First-principles data

compound	space group	system	functional	remark	result
diamond cubic Si	Fd-3m	interstitial vanadium (V, which isn't a vacancy), charge +1, spin 2, about D2d symmetry, nucleus: Si with 4 Si at 2.33 to 2.41 Å and 1 V at 2.48 Å, 2.48 Å from the atom with the most spin, mean of 4 alike	DFT-HSE06	the ground state is unsure	integrated spin magnetization in the atom's Voronoi volume 0.087 electrons; l = 0 projected spin population in the atom's PAW sphere -0.005 electrons; p-projected spin magnetization within the atom's PAW sphere 0.006 electrons; d-orbital spin population in the atom's PAW sphere 0.013 electrons
β-trisilicon tetranitride	-	Ti_Si-V_N complex, charge -3, spin 1, on the N site with 3 Si at a mean 1.74 Å, about Cs symmetry, nucleus: Si with 4 N at 1.67 to 1.77 Å, 2.95 Å from the atom with the most spin, mean of 2 alike	DFT-HSE06	the ground state is unsure	integrated spin magnetization in the atom's Voronoi volume 0.024 electrons; l = 0 projected spin population in the atom's PAW sphere 0.002 electrons; p-projected spin magnetization within the atom's PAW sphere 0.003 electrons; d-orbital spin population in the atom's PAW sphere 0.004 electrons
baddeleyite-type hafnium dioxide	-	F_O center, charge 0, spin 1/2, on the O site with 3 Hf at a mean 2.08 Å, about C1 symmetry, nucleus: Hf with 6 O at 2.07 to 2.27 Å and 1 F at 2.21 Å, with the most spin	DFT-HSE06	-	integrated spin magnetization in the atom's Voronoi volume 0.283 electrons; l = 0 projected spin population in the atom's PAW sphere 0.002 electrons; p-projected spin magnetization within the atom's PAW sphere 0.003 electrons; d-orbital spin population in the atom's PAW sphere 0.248 electrons
4H-carborundum	-	P_C-V_C complex, 4H polytype, charge +2, spin 1/2, on the quasi-cubic site of C and the quasi-cubic site of C, about C1 symmetry, nucleus: C with 4 Si at 1.85 to 1.90 Å, 3.68 Å from the atom with the most spin, mean of 2 alike	r²SCAN on HSE06 geometries	-	integrated spin magnetization in the atom's Voronoi volume 0.029 electrons
quartz (silicon dioxide)	P3221	Y_Si center, charge 0, spin 1/2, about C1 symmetry, nucleus: Si with 4 O at 1.60 to 1.61 Å, 3.53 Å from the atom with the most spin	PBEsol on HSE06 geometries	-	integrated spin magnetization in the atom's Voronoi volume 0.000 electrons